Computed values

According to DFT-LDA, a Ga_V center in wakefieldite (YVO4) (sublattice concentration 1/8) has a cell spin magnetic moment of 0.000 Bohr magnetons and a max. atomic spin moment ms of 0.000 Bohr magnetons. According to PBEsol+SOC, Ge substituting for Te in NiAs-type MgTe (P63/mmc) (2.78% Ge) has a cell spin magnetic moment of 1.968 Bohr magnetons, a max. atomic spin moment ms of 0.405 Bohr magnetons and a maximum absolute m_orb over all atomic sites of 0.008 Bohr magnetons. According to DFT-LDA, a neutral Sb vacancy (site 3 of 5) in Ga4Al6P5Sb5 (P1) (40-atom cell) (remark: doubtful) has a cell spin magnetic moment of 0.085 Bohr magnetons and a max. atomic spin moment ms of 0.031 Bohr magnetons. At the DFT (PBEsol) level, substitutional silver on the beryllium site in α-BeO (1 in 18) shows a cell spin magnetic moment of 0.999 Bohr magnetons and a max. atomic spin moment ms of 0.359 Bohr magnetons. At the SOGGA level, a V_Zr× center (site 2 of 2) in Pb3Zr2TiO9 (No. 156) (periodic cell with 30 atoms) (remark: doubtful: the moment doesn't fit the electron count, so bands are partly filled on this k-mesh) shows a cell spin magnetic moment of 3.419 Bohr magnetons and a max. atomic spin moment ms of 0.818 Bohr magnetons. According to DFT-LDA, Na substituting for Al (site 1 of 2) in SrAl4O7 (C2/c) (1 in 8) has a cell spin magnetic moment of 2.002 Bohr magnetons and a max. atomic spin moment ms of 0.525 Bohr magnetons. According to DFT (PBEsol), an O_F center in AgTlGeF6 (No. 149) (16.7% O substitution) has a cell spin magnetic moment of 1 Bohr magnetons and a max. atomic spin moment ms of 0.391 Bohr magnetons. According to WC, a Co_B center in BN (No. 216) (12.5% Co substitution) has a cell spin magnetic moment of 2 Bohr magnetons and a max. atomic spin moment ms of 1.387 Bohr magnetons. According to TASK, a neutral Mg vacancy in MgY2SiO6 (R-3) (40-atom cell) has a cell spin magnetic moment of 2 Bohr magnetons and a max. atomic spin moment ms of 0.214 Bohr magnetons. According to DFT-LDA, an Al_S× center (site 3 of 3) in Al2S3 (No. 12) (periodic cell with 60 atoms) (remark: doubtful) has a cell spin magnetic moment of 0.000 Bohr magnetons and a max. atomic spin moment ms of 0.000 Bohr magnetons. At the r2SCAN+D3(BJ) level, a V_H× center in Li2HOCl (No. 99) (periodic cell with 40 atoms) shows a cell spin magnetic moment of 1 Bohr magnetons and a max. atomic spin moment ms of 0.821 Bohr magnetons. At the LAK level, a V_Ga× center (site 1 of 6) in Ga6P3As2Sb (No. 25) (periodic cell with 24 atoms) (remark: doubtful: the moment doesn't fit the electron count, so bands are partly filled on this k-mesh) shows a cell spin magnetic moment of 1.469 Bohr magnetons and a max. atomic spin moment ms of 0.151 Bohr magnetons. At the DFT (r2SCAN) level, a Nb_Ti center in TiMnTe4 (No. 164) (sublattice concentration 1/4) (remark: doubtful) shows a cell spin magnetic moment of 12.46 Bohr magnetons. According to DFT (r2SCAN), a Ta_Bi× center in Ba2BiTaO6 (No. 148) (periodic cell with 40 atoms) has a cell spin magnetic moment of 2 Bohr magnetons. According to r2SCAN+rVV10, Mg substituting for V in α-V2O5 (Pmmn) (1 in 8) (remark: doubtful: this method may have relaxed the cell to another structure than the given one) has a cell spin magnetic moment of 1 Bohr magnetons and a max. atomic spin moment ms of 0.450 Bohr magnetons. At the DFT (PBEsol) level, a neutral Sc vacancy in Mg2ScSbO6 (R3) (40-atom cell) shows a cell spin magnetic moment of 3 Bohr magnetons and a max. atomic spin moment ms of 0.522 Bohr magnetons. At the DFT (r2SCAN) level, N substituting for O (site 2 of 8) in Ta2NbSbO10 (Cm) (10% N) shows a cell spin magnetic moment of 1 Bohr magnetons. According to hybrid DFT (HSE06), a Sb_Cd center in CdSnZn2Te4 (No. 82) (sublattice concentration 1/4) (remark: doubtful) has a cell spin magnetic moment of 0.500 Bohr magnetons and a max. atomic spin moment ms of 0.170 Bohr magnetons. According to hybrid DFT (HSE06), Bi substituting for Se in USiSe (I4/mmm) (25% Bi) has a cell spin magnetic moment of 7.518 Bohr magnetons and a max. atomic spin moment ms of 1.903 Bohr magnetons. At the DFT-LDA level, an Y_Mg center in beta-NaFeO2-type MgSiN2 (sublattice concentration 1/8) (remark: doubtful: the moment doesn't fit the electron count, so bands are partly filled on this k-mesh) shows a cell spin magnetic moment of 0.776 Bohr magnetons and a max. atomic spin moment ms of 0.318 Bohr magnetons. At the v2-sregTM level, a Bi_Mg center in MgTiF6 (No. 225) (sublattice concentration 1/4) shows a cell spin magnetic moment of 1 Bohr magnetons and a max. atomic spin moment ms of 0.305 Bohr magnetons. According to hybrid DFT (HSE06), a Sb_Ir center (site 2 of 2) in FeIr3 (No. 123) (sublattice concentration 1/24) (remark: doubtful) has a cell spin magnetic moment of 1.989 Bohr magnetons. According to DFT (PBEsol), FeIr3Ag2Rh10 (Pmm2) (close pair) (remark: doubtful) has a cell spin magnetic moment of 3.679 Bohr magnetons. At the DFT (r2SCAN) level, a Bi_Li× center in LiRuBi2O6 (No. 14) (periodic cell with 40 atoms) (remark: not the ground state) shows a cell spin magnetic moment of 10 Bohr magnetons and a max. atomic spin moment ms of 1.610 Bohr magnetons. At the DFT (PBEsol) level, a V_Cs× center (site 1 of 2) in CsNiF3 (No. 160) (periodic cell with 30 atoms) (remark: doubtful: the moment doesn't fit the electron count, so bands are partly filled on this k-mesh) shows a cell spin magnetic moment of 4.524 Bohr magnetons and a max. atomic spin moment ms of 1.741 Bohr magnetons. According to DFT (PBEsol), a substitutional vanadium impurity at the Al site in calcium titanate-type MgAl2O4 (sublattice concentration 1/12) has a cell spin magnetic moment of 2 Bohr magnetons and a max. atomic spin moment ms of 1.514 Bohr magnetons. According to DFT (r2SCAN), a Sb_P center in CrPS4 (No. 12) (sublattice concentration 1/6) has a cell spin magnetic moment of 18 Bohr magnetons and a max. atomic spin moment ms of 2.854 Bohr magnetons. According to DFT (r2SCAN), a Co_Bi center in Bi2O2Se (No. 139) (sublattice concentration 1/10) has a cell spin magnetic moment of 2 Bohr magnetons and a max. atomic spin moment ms of 1.687 Bohr magnetons. According to MS-B86bl, a V_F× center in BaSnF6 (No. 225) (periodic cell with 32 atoms) has a cell spin magnetic moment of 1 Bohr magnetons and a max. atomic spin moment ms of 0.403 Bohr magnetons. At the HISS level, an As_Se center (next to 3 Li, 2 Mn and 1 Sc) in Li2ScMnSe4 (No. 10) (sublattice concentration 1/16) shows a cell spin magnetic moment of 15 Bohr magnetons and a max. atomic spin moment ms of 4.391 Bohr magnetons. According to DFT-LDA, a Ta_Ga center in GaSb-I (12.5% Ta substitution) has a cell spin magnetic moment of 0.000 Bohr magnetons and a max. atomic spin moment ms of 0.000 Bohr magnetons. At the DFT-LDA level, a V_B× center (3-fold site) in CaB2S4 (No. 9) (periodic cell with 42 atoms) shows a cell spin magnetic moment of 1 Bohr magnetons and a max. atomic spin moment ms of 0.409 Bohr magnetons.